## NaBa2MoO6 (space group R3m)
r²SCAN+U results
remark: the magnetic order is undecided
largest atomic moment: 0.32 μB
magnetisation: 0.08 T
size of the spin polarisation at Fermi level: 100 %
lead of parallel spins over the best other order: 1 meV per magnetic atom

## Ac2BrF5 (space group P-3m1)
r²SCAN results
formation energy: -4.2 eV per atom

## Be-ZIF with CH3 at the 2-position and Cl at the 4- and 5-positions of the linker
PBE-D3 results
refractive index: 1.527
static permittivity: 2.62
largest sphere that fits: 8.23 Å

## 1.05-micrometre layer of Al2AsP containing 1 × 10¹⁵ dopant atoms per cubic centimetre
GGA-PBEsol results
energy above the binaries: 6.9 meV per atom

## Be-doped BAs (10^18.4 cm⁻³) grown at 900 °C with an anion share of 1
r²SCAN results
remark: an upper limit
log10 of the compensating charge per cm³: 12

## Ir3Pa2Sr (space group Cmcm)
r²SCAN results
formation energy: -0.8 eV per atom

## F3RbZn (space group P63/mmc)
r²SCAN results
net magnetic moment: 0.0 μB per atom

## WOs3B4 (space group Fmm2)
r²SCAN results
density: 15.76 g/cm³
energy above competing phases: 64 meV/atom
cohesive energy: 7.37 eV/atom
states at Fermi level: 0.34 per eV per atom

## Ba2Pd6Cd (space group R-3m)
r²SCAN results
volume: 21 Å³ per atom

## BGaO4Sr (space group Pccn)
HSE06 results
theoretical band gap: 5.7 eV

## BaF4Mg (space group Cmc21)
r²SCAN results
mean surface energy of the equilibrium shape: 0.56 J/m²
share of the equilibrium shape on its main form of face: 46 %
flatness of the equilibrium shape: 1.61
elongation of the equilibrium shape: 1.19
formation energy of a 5 nm particle: -3.944 eV per atom

## CCaRu3 (space group Pm-3m), (110) facet
r²SCAN results
surface energy: 1.8 J/m²